Calculated properties

We ran GGA-PBEsol on CsRb3TeSe (I212121) and found that its mean atomic volume is 47.4 Å3/atom.